First-principles data

Compound	Space group	Case	Method	Largest shift of a host atom [Å]
LiGaSSe	P3m1, No. 156	Ga<sub>i</sub><sup>×</sup>, calculated in a cell of 36 atoms	DFT (PBE)	2.152
NaBi	P4/mmm, No. 123	O<sub>i</sub><sup>×</sup>, calculated in a cell of 32 atoms	DFT (PBEsol)	0.319
stishovite (SiO<sub>2</sub>)	-	O<sub>i</sub><sup>×</sup>, calculated in a cell of 24 atoms	DFT (PBEsol)	0.583
TiWMoC<sub>2</sub>	R3m, No. 160	H<sub>i</sub><sup>×</sup>, calculated in a cell of 35 atoms	r2SCAN meta-GGA	0.086